First-principles data

At the ωB97M-V//ωB97X-D3(BJ) level, the reaction CH<sub>2</sub>FBr(g) + e⁻ → CHFBr⁻(g) + H(g) (remark: not checked against measurements) shows a thermochemical threshold E<sub>th</sub>(0 K) of 2.83 eV.
At the B2GP-PLYP-D3(BJ)//ωB97X-D3(BJ) level, the gas-phase dissociative ionization e⁻ + Ni(iPr-amd) → Ni + iPr-amd⁺ (rearranged) + 2 e⁻ (iPr-amd: N,N'-diisopropylacetamidinato) (remark: not checked against measurements) shows a thermochemical threshold E<sub>th</sub>(0 K) of 8.83 eV.
According to ωB97M-V//ωB97X-D3(BJ), the CBrI<sub>2</sub>⁺ + I + 2e⁻ channel in electron ionization of gaseous CBrI<sub>3</sub> has a thermochemical threshold E<sub>th</sub>(0 K) of 9.17 eV.
According to B2GP-PLYP-D3(BJ)//ωB97X-D3(BJ), the gas-phase dissociative ionization e⁻ + SbH2Et → SbHEt + H⁺ + 2 e⁻ (remark: not checked against measurements) has a thermochemical threshold E<sub>th</sub>(0 K) of 16.30 eV.
According to ωB97M-V//ωB97X-D3(BJ), the gas-phase dissociative ionization e⁻ + c-C6H12 → C6H11⁺ (SMILES [CH]1CCCCC1) + H + 2 e⁻ (parent molecule: cyclohexane) has a thermochemical threshold E<sub>th</sub>(0 K) of 11.09 eV.
According to PBE0-D3(BJ)//ωB97X-D3(BJ), the reaction IrOF<sub>3</sub>(g) + e⁻ → IrF<sub>3</sub>⁻(g) + O(g) (remark: not checked against measurements; a ground state's spin is unsure) has a thermochemical threshold E<sub>th</sub>(0 K) of 1.03 eV.
At the B2GP-PLYP-D3(BJ)//ωB97X-D3(BJ) level, the gas-phase dissociative electron attachment e⁻ + IrCp(C4H6) → Ir(C4H6) + Cp⁻ (ligand: butadiene) (remark: not checked against measurements) shows a thermochemical threshold E<sub>th</sub>(0 K) of 3.90 eV.
At the r2SCAN-D4//ωB97X-D3(BJ) level, the gas-phase dissociative ionization e⁻ + MoCl(NMe2) → MoCl + NMe2⁺ + 2 e⁻ (remark: not checked against measurements; a ground state's spin is unsure; the ion is taken intact, though it has a lower isomer) shows a thermochemical threshold E<sub>th</sub>(0 K) of 11.51 eV.
According to PBE0-D3(BJ)//ωB97X-D3(BJ), neutral loss of OH on electron ionization of gaseous ZrCl(OH) (products: ZrCl⁺ + OH + 2 e⁻) (remark: not checked against measurements; a ground state's spin is unsure) has a thermochemical threshold E<sub>th</sub>(0 K) of 12.13 eV.
According to ωB97M-V//ωB97X-D3(BJ), the gas-phase dissociative electron attachment e⁻ + GeMe(CF3) → GeMe⁻ + CF3 (remark: not checked against measurements) has a thermochemical threshold E<sub>th</sub>(0 K) of 2.14 eV.
At the PBE0-D3(BJ)//ωB97X-D3(BJ) level, the gas-phase ion-pair formation e⁻ + Se(OH)(OEt) → Se(OEt)⁺ + OH⁻ + e⁻ (remark: not checked against measurements) shows a thermochemical threshold E<sub>th</sub>(0 K) of 9.70 eV.
According to ωB97M-V//ωB97X-D3(BJ), dissociative electron attachment to gas-phase CH3CHFCH3 forming CH3⁻ and CH3CHF (parent molecule: 2-fluoropropane) (remark: not checked against measurements) has a thermochemical threshold E<sub>th</sub>(0 K) of 3.84 eV.
At the CCSD(T)//ωB97X-D3(BJ) level, the gas-phase dissociative ionization e⁻ + SiH3CH2SiH2Me → SiH3CH2SiHCH3 + H⁺ + 2 e⁻ (parent molecule: 1,3-disilabutane) (remark: not checked against measurements) shows a thermochemical threshold E<sub>th</sub>(0 K) of 17.54 eV.
At the PBE0-D3(BJ)//ωB97X-D3(BJ) level, the gas-phase ion-pair formation e⁻ + BH2(AsH3) → BH2⁻ + AsH3⁺ + e⁻ (remark: not checked against measurements; a ground state's spin is unsure; the neutral has a lower form) shows a thermochemical threshold E<sub>th</sub>(0 K) of 10.54 eV.
At the ωB97M-V//ωB97X-D3(BJ) level, F⁻ production by DEA to gas-phase VF<sub>5</sub> with VF<sub>4</sub> as the neutral fragment (remark: not checked against measurements; a structure keeps a stray imaginary mode) shows a thermochemical threshold E<sub>th</sub>(0 K) of -0.94 eV.
At the ωB97M-V//ωB97X-D3(BJ) level, the gas-phase dissociative ionization e⁻ + Al(SiMe3)Cl → AlCl⁺ + SiMe3 + 2 e⁻ (remark: not checked against measurements) shows a thermochemical threshold E<sub>th</sub>(0 K) of 10.24 eV.